Simulation summary

At the PET-OMAD-S (machine-learned potential) level, AgCaSrP (F-43m, cubic) shows a bulk modulus of 46 GPa.
According to r2SCAN, In4P2AsSb (I-4) has a bulk modulus of 58 GPa.